Computed values

In$_2$GeSe (I-42d) by HSE06+D3 => net magnetic moment μ 0.0 μB/atom
Nb$_3$AuZn (P2$_1$3), (221)-oriented surface by r2SCAN meta-GGA => surface formation energy 2.1 J m-2
CoRu$_3$ (Pm-3m) by r²SCAN+DMFT at 600 K with a fixed double counting, paramagnetic, with an assumed rate for phonons (remark: with mostly assumed scattering) => electrical resistivity at 600 K from dynamical mean-field theory 10 micro-ohm cm, thermopower at 600 K from DMFT 1.2 μV/K
SrCoGe3 (I4mm) by r2SCAN meta-GGA => ΔH$_f$ -0.4 eV per atom
Hg$_2$CdTe$_2$S (Imm2) by r²SCAN+rVV10 => modulus of rigidity (G) 14 GPa, E 38 GPa
ZrO2 (P42/nmc) by r2SCAN meta-GGA => lattice contribution to the thermal conductivity at room temperature, maximized over direction (Boltzmann equation, r2SCAN functional) 6.02 W/mK
CrCo$_2$B$_4$ (Immm) by r2SCAN meta-GGA => maximum local magnetic moment 1.00 Bohr magnetons, saturation magnetization 0.00 T, magnitude of the spin polarization at the Fermi level 0.00 %, energy by which FM order is favored over the best competing order -48 meV per magnetic atom
Sc$_2$Al$_3$ (Fdd2), (011)-oriented surface by r2SCAN meta-GGA => surface formation energy 1.5 J m-2
Ti$_3$BiTe (P4/nmm) by r2SCAN meta-GGA => atomic volume 23 Å^3/atom
Mg$_4$ZnSe$_5$ (P2$_1$), temperature: 900, bands: hse06, carriers: electrons, doping: 19 by AMSET without the carriers' screening of phonons (r²SCAN's bands fitted to HSE06's, with spin-orbit coupling) => S (AMSET, n$_e$ = 10¹⁹ cm⁻³, T = 900 K) -238 μV/K, maximum n-type power factor at 900 K (AMSET) 3.9 μW/(cm K²), n-type PF_max at 900 K (AMSET, best axis) 4.1 μW/(cm K²), AMSET n-type PF_best/PF_worst at 900 K and the optimal doping for the best axis 1.1, maximum n-type thermoelectric figure of merit at 900 K for an assumed κ$_L$ 0.28
LiNbO3-type lithium metatantalate by DD-r²SCANH with spin-orbit coupling => theoretical E$_g$ 6.1 eV [observed: band gap 4.7 eV]
Cu$_2$VO$_5$ (P2$_1$/c) by r²SCAN+U => maximum local magnetic moment 0.66 Bohr magnetons, saturation magnetization 0.00 T, energy by which FM order is favored over the best competing order -8.4 meV per magnetic atom